DFT results

## AgI in #225
PBE+D3(BJ) results
low-frequency dielectric constant: 16
experiment: AgI (zinc blende, F-43m): static permittivity = 7